cubic K2NbAsO6 in Fm-3m / vdW-DF2 (remark: doubtful: it includes the strain energy of another functional's geometry) / formation energy -2.0 eV per atom